DFT results

the reaction Mo(NH3)(CO)2* → Mo(CO)2* + NH3* on Mo/N-terminated β-Mo2N(001) by rev-vdW-DF2 (remark: this method puts whole depositions too far uphill; the surface itself rearranges; the program warned about an electronic state) → reaction energy at infinite separation of the adsorbed species 0.10 eV
gaseous Co(NH2)(CO)2 by r2SCAN-D4//ωB97X-D3(BJ) (remark: the singlet is spin-contaminated, so the true gap may be twice this; a ground state's spin is unsure) → singlet energy relative to the triplet -3.6 kJ/mol
β-Si3N4, Fe_Si defect, charge +1, spin 5/2, about Cs symmetry, nucleus: N with 2 Si at 1.70 to 1.72 Å and 1 Fe at 1.84 Å, 1.84 Å from the atom with the most spin, mean of 2 alike by PBEsol on HSE06 geometries (remark: a state with opposed spins is lower; not HSE06's ground state; not a gapped ground state in this method) → a_iso(¹⁴N) 3.36 MHz, ¹⁴N anisotropic hyperfine constant b (A∥ = a + 2b) 1.03 MHz, C_Q(¹⁴N) -0.65 MHz, site spin magnetisation (Voronoi-cell integration) 0.194 electrons
MgCu2-type Al2Lu, Fuchs–Sondheimer p = 0, no grain-boundary scattering, averaged over orientations by r2SCAN + spin-orbit coupling + a Boltzmann size-effect model (remark: not checked against measurements; its bulk resistivity comes from a calculation that missed its lab check) → square-wire resistivity at 295 K and 5 nm linewidth 50.4 μΩ cm, square-wire resistivity at 295 K and 10 nm linewidth 35.5 μΩ cm, square-wire resistivity at 295 K and 20 nm linewidth 27.9 μΩ cm, square-wire resistivity at 295 K and 50 nm linewidth 23.6 μΩ cm